| Compound | Symmetry | Theory | ΔHf [eV/atom] |
|---|---|---|---|
| Hg2Zn3S3Te2 | R3m, #160 | MACE-MPA-0 (machine-learned potential) | -0.39 |